First-principles data

the Heusler TiAlRu2(110) surface (space group Fm-3m, #225) (6.4 Å thick film) was studied in DFT-r2SCAN, where its computed VBM–CBM gap equals 0.00 eV.
Within PBE+D3, the (0001) surface of β-Si3N4 (space group P63/m) (5.9 Å film) is found to have a computed VBM–CBM gap of 2.19 eV. In the lab, bulk Si3N4 (amorphous) shows a band gap of 5.0 eV (stoichiometric).